Calculated properties

Q: What does HSE06 give for an interstitial Cu atom adjacent to a Mg-for-Hf substitution in m-hafnium oxide (charge 0, spin 1/2, about C1 symmetry, nucleus: Hf with 7 O at 2.00 to 2.28 Å, 3.77 Å from the atom with the most spin) (remark: hardly checked against measurements for such a metal; the isotropic part lacks core polarization)?
A: The principal ¹⁷⁷Hf hyperfine value (smallest in size) is 3.24 MHz, the principal ¹⁷⁷Hf hyperfine value (middle in size) is 3.30 MHz and the principal ¹⁷⁷Hf hyperfine value (largest in size) is 5.55 MHz.

Q: What does r²SCAN give for a Ta-for-Zr substitution adjacent to a Si-for-Zr substitution in baddeleyite (zirconia) (charge -1, C1 symmetry, atom: the defect's Si, with 3 O as neighbours)?
A: The on-site force constant (stiffest axis, with all other atoms held) is 20.6 eV/Å², the on-site force constant (middle axis, with all other atoms held) is 16.9 eV/Å² and the on-site force constant (softest axis, with all other atoms held) is 14.8 eV/Å².